Simulation summary

an adlayer of atomic Br on Si-terminated tetragonal WSi2(112), 1.24 nm² cell by r2SCAN+rVV10//rev-vdW-DF2 (remark: not checked against measurements; the surface itself rearranges; may be far too high, as forms that rebuild the surface were set aside) => average formation energy per adsorbate with respect to Br₂ gas, 10.5 adsorbates/nm² -1.31 eV
aqueous [SbCl2(OH)4]⁻, octahedral, singlet by ωB97M-V/SMD//B3LYP-D4 with 12 explicit outer waters => total IAO charge of the explicit outer hydration shell -0.23 e
gaseous AsH(OH), name: hydrido(hydroxo)arsenic by ωB97X-D3(BJ) => Hirshfeld charge of the arsenic atom 0.15 e, net Hirshfeld charge on the single-atom hydrogen ligand of the central arsenic -0.02 e, q_Hirshfeld(OH) -0.13 e, Hirshfeld spin population on the As atom 0.85, Hirshfeld spin population on the terminal H atom bonded to the central As 0.03, integrated spin density on the OH ligand (Hirshfeld partitioning) 0.13
reaction Ru(EtCp)(dmpd)* + O* → Ru(dmpd)* + cyclo[C(CH2CH3)(O)CHCHCHCH]* on Ru(10-15), dmpd: 2,4-dimethylpentadienyl by r2SCAN+rVV10//rev-vdW-DF2 (remark: this method puts whole depositions too far uphill) => ΔE_r (each adsorbed species calculated separately) -0.49 eV
perovskite BaSnO3, (110) film at 0% biaxial strain, space group C2/m by DFT-PBEsol (remark: not checked against measurements; its symmetry isn't settled) => deformation energy vs. the unstressed lattice 0.0 meV per formula unit, average in-plane normal stress (positive in tension) 0.0 GPa
H-passivated Si(100)-2×1 surface made up of H–Si–Si–H dimers, gain peak (mostly the scissor of CH2 bonded to C and Si) in the infrared difference spectrum (after less before, reacting groups only, field normal to the surface, 20 cm-1 line width) of the step Si-H* + Si(nPr)(OMe)3 → Si-Si(nPr)(OMe)2* + MeOH, 1.2 nm² cell by r2SCAN+rVV10 (remark: not checked against measurements; this method's intensities are noisy on Si and Ge, and weak ones by twofold or more; the product may have lower forms) => increase in infrared intensity per cell (equivalent single line of the same height) 3.0 km/mol
(CH3)2NNH2 adsorbed on Mo(110) by rev-vdW-DF2 (remark: this method missed its lab check) => E_ad (negative = bound) -1.78 eV, formation energy w.r.t. CH₄(g) + NH₃(g) + H₂(g) 1.61 eV
gaseous Si(tBu)Cl2⁻, singlet, anion of: (tert-butyl)dichlorosilicon by ωB97X-D3(BJ) => Hirshfeld charge of the silicon atom -0.04 e, Hirshfeld charge q(tBu) -0.36 e, Hirshfeld charge on each Cl atom -0.30 e
Cu (space group Fm-3m), kink in the A step (close-packed, with a square microfacet) on the (111) surface, unreconstructed, from the vicinal (15 13 23) surface with kinks 11.4 Å apart and terraces 8.3 Å wide by r2SCAN+rVV10 on rescaled PBEsol geometries (remark: this method missed its lab check; not converged with the slab's thickness or the k-mesh) => kink creation energy 146 meV, estimated mean separation of thermally excited kinks (25 °C, independent-kink approximation) 37 nm, estimated mean separation of thermally excited kinks (200 °C, independent-kink approximation) 4.8 nm, estimated mean separation of thermally excited kinks (400 °C, independent-kink approximation) 1.8 nm
non-crystalline SiO₂ carrying 4.1 OH per nm² of surface, C atom (in C2H6HfO2; bonded to 3 H and O; 0.9 Å above the adsorbate-free surface's top heavy atom) of the adsorbed product of the step O-H* + O-Hf(OMe)3* → (O)2Hf(OMe)2* + MeOH (earlier: Hf(OMe)4 monomer binds at O-H and loses OMe as MeOH), coverage 0.69 per nm² by HSE06 ΔSCF on r2SCAN+rVV10 geometries (remark: not checked against measurements; one small patch, and a learned potential made the glass; the surface is metastable, as it has a lower form; the product may have lower forms) => C 1s binding energy shift relative to C bonded to 3 H and O in gas-phase Hf(OMe)4 0.60 eV
low-density amorphous structure of InGaZnO₄ at 4.75 grams per cubic centimetre, O atom (bonded to 2 Ga and 1 Zn at 1.84 to 2.07 Å), defect-free, quenched sample 8 by r2SCAN with semicore states (remark: such values missed their lab check; a learned potential made the glass) => ¹⁷O quadrupole coupling constant (C_Q) 4.90 MHz
anion dissociation (SeOCl⁻ → SeO⁻ + Cl, gas phase) by ωB97M-V//ωB97X-D3(BJ) (remark: not checked against measurements; a ground state's spin is unsure) => dissociation energy (T = 0 K) 2.97 eV
OH-terminated m-HfO₂(1̄11) (terminal OH: 2.3 nm⁻², bridging OH: 2.3 nm⁻²), surface Hf atom (bonded to 7 O; 1.6 Å below the adsorbate-free surface's top heavy atom) beside intact adsorbed acetone, coverage 0.76 per nm² by HSE06 ΔSCF on r2SCAN+rVV10 geometries (remark: its lab check passed, but had no case like this; a bond of the surface opens; less sure for a transition metal in a compound) => Hf 4f7/2 core-level shift with respect to the substrate line 0.31 eV
gaseous OsF3, name: osmium trifluoride by binary-encounter-Bethe (BEB) theory on Hartree-Fock orbitals with an ωB97M-V threshold (remark: not checked against measurements; Hartree-Fock's electronic state may differ from DFT's) => Maxwellian electron-impact ionization rate coefficient at T_e = 2 eV 5e-17 m³/s, Maxwellian electron-impact ionization rate coefficient at T_e = 3 eV 5.2e-16 m³/s, Maxwellian electron-impact ionization rate coefficient at T_e = 5 eV 4.6e-15 m³/s, Maxwellian electron-impact ionization rate coefficient at T_e = 10 eV 3.2e-14 m³/s
reaction Ru(CO)* → Ru* + CO* on Ru/Si-terminated CsCl-type RuSi(110) by harmonic transition-state theory on rev-vdW-DF2 (remark: this method missed its lab check on barriers) => log10(k_f/s⁻¹) at 200 °C 7.4, log10(k_f/s⁻¹) at 300 °C 8.2, log10(k_f/s⁻¹) at 400 °C 8.8, log10 of the reverse rate constant in s⁻¹ at 300 °C, per site at unit coverages 10.5
gaseous SeHF, name: fluorohydridoselenium by ωB97M-V//ωB97X-D3(BJ) => ΔE_relax (cation, neutral geometry → cation geometry) -0.10 eV, negative-ion energy change on relaxing from the neutral's geometry -1.01 eV
second intermediate in the aqueous cleavage of the Si-Si bond of Si(SiH3)2(OH)-SiH3 (a cluster model of silicon) by F⁻, 2 further explicit waters, etchant at 1 mol/L, associative path; at this point: with the bond broken and a new group on the center by ωB97M-V/SMD//B3LYP-D4 => central Si atomic charge (IAO) 1.10 e, IAO atomic charge on the departing Si atom -0.21 e, Si–F Wiberg index for the newly created bond 0.58
amorphous phase of In-Ga-Zn-O with 2:1:1 cation stoichiometry, In atom (bonded to 5 O; 3.63 Å from the defect) at interstitial H (charge -1; as a hydroxyl; nearest metals Zn at 2.5 Å, Zn at 2.6 Å, Ga at 2.7 Å, In at 2.8 Å and Ga at 3.0 Å) by DFT-r2SCAN (remark: not checked against measurements; a learned potential made the glass; the structure isn't a minimum in HSE06; metals trap two of the electrons, and in HSE06 such forms are almost never as stable as charge +1; includes a lasting rearrangement of the glass; without the cell's charged background, about 0.2 eV higher per unit of positive charge; with the core hole its sign may differ) => initial-state chemical shift of the In 1s binding energy from its mean in the defect-free film -0.18 eV, In 1s binding energy shift in the initial-state approximation, relative to the same atom without the defect -0.33 eV
transition state in the aqueous oxidation of the Si-Ge bond of SiH(SiH3)2-GeH3 (a cluster model of SiGe) by peracetic acid, 3 further explicit waters, etchant at 1 mol/L, one-step oxidation; at this point: Si-O forms, Ge-O forms, Si-Ge breaks, O-O breaks and 2 H transfers by ωB97M-V/SMD//B3LYP-D4 => Si–Ge(leaving group) Wiberg bond index 0.75, central Si atomic charge (IAO) 0.34 e, IAO atomic charge on the departing Ge atom 0.21 e, WBI(Si–O, forming) 0.42
gaseous HfCl(OMe), name: chloro(methoxo)hafnium by ωB97X-D3(BJ) => Hf–Cl distance 2.351 Å, Hf–O distance 1.886 Å, angle Cl-Hf-O 158 deg
the gas-phase dissociative ionization e⁻ + Ti(NMe2)2(OH) → Ti(NMe2)2⁺ + OH + 2 e⁻ by B2GP-PLYP-D3(BJ)//ωB97X-D3(BJ) (remark: not checked against measurements) => 0 K thermochemical threshold energy 10.97 eV
SiBr₃CH₃(ads) on Mo₃Si(110) with Si termination by rev-vdW-DF2 (remark: an adsorbed state has a lower form, perhaps behind a barrier) => shortest Br–Mo bond length between adsorbate and surface 2.97 Å, d(C–H) in the adsorbate 1.10 Å, d(C–Si) in the adsorbate 1.85 Å, maximum Si-Br bond length within the adsorbate 2.27 Å
monoclinic ZrO₂(001) with a bridging hydroxyl coverage of 7.5 OH/nm², reaction O-H* + O-HfCl3* → (O)2HfCl2* + HCl (later ligand exchange; following O-H* + HfCl4 → O-HfCl3* + HCl; the grafted Hf is bonded to two O and one OH of the surface), 1.07 nm² cell by ωB97M-V//r2SCAN+rVV10 (remark: r2SCAN+rVV10 missed its lab check on barriers; a lower path may exist; the saddle may be that of another motion) => forward activation energy 2.10 eV, ΔE‡_rev (adsorbed products) 0.13 eV, overall kinetic barrier for reaction and desorption (largest cumulative climb between any state and a later one) 2.47 eV
N on O's site in amorphous In-Ga-Zn oxide (In:Ga:Zn = 4:2:3), at an O site originally bonded to Zn at 1.94 Å, In at 2.12 Å, In at 2.24 Å, In at 2.28 Å by DFT-r2SCAN (remark: a learned potential made the glass; not checked against measurements, and a related check on crystals missed; one site in one model) => transition level (+1/−1) above E_v 0.39 eV
S at the fcc Rh Σ5 (310)[001] symmetric tilt GB, one solute atom per 0.91 nm² by DFT-r2SCAN (remark: only its sign was checked against measurements) => Δ(2γ_int) per solute atom in the Rice-Wang model, solute at its most stable site on either fracture surface (negative = embrittling) -2.19 eV, ΔW_sep per unit area with the solute on its preferred fracture surface, at the most stable site -0.38 J/m^2
Si2N2O (space group Cmc21), P on Si's site next to interstitial H, charge +1, spin 1/2, about C1 symmetry, nucleus: N with 3 Si at 1.72 to 1.73 Å, 2.52 Å from the atom with the most spin by PBEsol on HSE06 geometries (remark: this charge is never the stable one) => ¹⁴N isotropic hyperfine coupling constant 5.58 MHz, ¹⁴N dipolar HFCC A_dip (A∥ = A_iso + 2A_dip) 2.19 MHz, e²Qq/h (¹⁴N) -2.02 MHz, N↑ − N↓ in the atom's Voronoi cell 0.038 electrons
the fcc Cu(111) / 3 atomic planes of N-terminated rock-salt TiN(111) / hcp Ru(0001) junction, listed from the bottom up, matched at 13:9:12 surface cells, strained by up to 2.5%, each crystal's close-packed rows turned from the last one's by 14° then 30° by DFT-r2SCAN (remark: this method missed its lab check; an idealized interface) => adhesion work at the interface of the bottom Cu with TiN 2.26 J/m^2, adhesion energy per unit area at the upper Ru/TiN interface 5.15 J/m^2
perovskite-phase BaTiO₃ with 2 yttrium substituted for titanium and 1 oxygen vacancy for every 8 formula units, lowest arrangement found, stress-free, space group P1 by HSE06 on r2SCAN+rVV10 geometries (remark: not checked against measurements) => calculated VBM–CBM gap 4.3 eV
a free-standing (001) film of 6 cation layers cut from polar orthorhombic (Pca21) Hf0.5Zr0.5O2, polar axis c, Hf and Zr in alternate planes, 1×2 cell, with 1 × (OH⁻ added on the positive face and H⁺ added on the negative face) per 53 Å² cell by r2SCAN+rVV10 (remark: not checked against measurements) => deviation of the cation interplanar spacing d_1,2 from its bulk value (planes indexed from the surface with positive polarization charge) -2.0 %, deviation of the cation interplanar spacing d_2,3 from its bulk value (planes indexed from the surface with positive polarization charge) 1.4 %, deviation of the cation interplanar spacing d_3,4 from its bulk value (planes indexed from the surface with positive polarization charge) 0.5 %, deviation of the cation interplanar spacing d_4,5 from its bulk value (planes indexed from the surface with positive polarization charge) 2.0 %, deviation of the cation interplanar spacing d_5,6 from its bulk value (planes indexed from the surface with positive polarization charge) 0.1 %
fifth transition state in the aqueous oxidation of the Ga-P bond of Ga(OH)2(H2O)-PH2 (a cluster model of GaP) by H2O2 with H3O⁺, 3 further explicit waters, etchant at 1 mol/L, its parts already together, multistep oxidation; at this point: Ga-P breaks by ωB97M-V/SMD//B3LYP-D4 => Ga–P(leaving group) Wiberg bond index 0.27, central Ga atomic charge (IAO) 1.31 e, IAO atomic charge on the departing P atom 0.64 e
amorphous In-Ga-Zn oxide (In:Ga:Zn = 5:1:3), O atom (neighbours Zn at 2.11 Å (which has 4 O), In at 2.12 Å (5 O), Zn at 2.20 Å (5 O), In at 2.32 Å (5 O); 2.54 Å from the defect) at an O vacancy (charge +2; the missing O was bonded to 3 In; nearest metals In at 2.3 Å, In at 2.6 Å, In at 2.6 Å, Zn at 2.9 Å and In at 2.9 Å), 1 eV broadening, energy scale calibrated to ZnO's measured peak by r2SCAN with a full core hole (remark: not checked against measurements; a learned potential made the glass) => oxygen K-edge photoabsorption cross section at peak 1 of 3 0.87 Mb, σ_abs at O K-edge peak 2 of 3 0.90 Mb, σ_peak (O K-edge XAS, peak 3 of 3) 0.38 Mb
TiO₂ (anatase, 8 f.u. cell, 3 Ce in place of Ti), one quasi-random cell, stress-free, space group P1 by DFT-PBEsol (remark: not checked against measurements; the anatase cell is probably only metastable; the anatase cell is partly reconstructed; functionals give different forms of the anatase cell) => calculated VBM–CBM gap 2.0 eV